Simulation summary

crystal & symmetry & case & functional & specific surface energy [J m-2] \\
\hline
(10-11)-oriented Ta6C2N surface & P-31m & - & r2SCAN meta-GGA & 3.1 \\
(110)-oriented CuAl7As8 surface & F-43m & - & r2SCAN meta-GGA & 0.8 \\
Zr2RePd & Fm-3m & (111) surface & r2SCAN+rVV10 & 2.3 \\
(0001)-oriented Th5Sn3 surface & P6_3/mcm & - & DFT (PBE) & 1.1 \\
LiPt2 & P63/mmc & (0001) surface & DFT (PBE) & 0.5 \\
(001)-oriented BaSrMgGe2 surface & Amm2 & - & r2SCAN meta-GGA & 0.2 \\
(01-12)-oriented cobalt oxyhydroxide surface & R-3m & spin-paired calculation & r2SCAN+rVV10 & 1.5 \\
Th5Ge2S3 & I4/mmm & (001) surface & DFT (PBE) & 0.8 \\